Computed values

AlCpI2 adsorbed on Al/Sc-terminated Al3Sc(111) by rev-vdW-DF2 → shortest Al_ads–Al_surf distance 2.59 Å, nearest surface Sc distance from adsorbate Al 3.19 Å, nearest surface Sc distance from adsorbate C 2.69 Å, nearest surface Sc distance from adsorbate I 3.04 Å, maximum C-C bond length within the adsorbate 1.46 Å, internal Al-C bond length of the adsorbate 2.09 Å
Al(C2H5)(dmap) adsorbed on Al-terminated θ-CuAl2(001), dmap: 1-dimethylamino-2-propoxide by rev-vdW-DF2 → shortest Al_ads–Al_surf distance 2.60 Å, nearest surface Al distance from adsorbate O 1.90 Å, internal Al-C bond length of the adsorbate 2.00 Å, maximum C-C bond length within the adsorbate 1.54 Å, internal Al-O bond length of the adsorbate 1.89 Å, internal C-O bond length of the adsorbate 1.45 Å
AlH₃(N(CH₃)₃)/Al₃Ti(110) (Al-terminated) by rev-vdW-DF2 → shortest Al_ads–Al_surf distance 2.67 Å, nearest surface Ti distance from adsorbate Al 2.71 Å, nearest surface Al distance from adsorbate H 1.70 Å, internal Al-N bond length of the adsorbate 2.12 Å, internal C-N bond length of the adsorbate 1.49 Å, maximum Al–H bond distance in the adsorbate 1.99 Å
AlH on the Al-terminated (110) surface of Al₃Ta by rev-vdW-DF2 → shortest Al_ads–Al_surf distance 2.69 Å, nearest surface Al distance from adsorbate H 1.73 Å, internal Al-H bond length of the adsorbate 1.89 Å
Al(CH3)2Cl/RuAl(110) (clean surface), molecular adsorption, coverage 1.00 nm⁻² by r²SCAN+rVV10 (remark: at best metastable, as a reacted form is lower in r2SCAN+rVV10) → d(Al_ads–Al_surf), shortest 2.70 Å, minimum Al-Ru distance between adsorbate Al and surface Ru 2.50 Å, minimum Cl-Ru distance between adsorbate Cl and surface Ru 2.56 Å, minimum C-Ru distance between adsorbate C and surface Ru 2.35 Å, maximum adsorption-induced Al–C bond length change 0.164 Å, maximum adsorption-induced Al–Cl bond length change 0.124 Å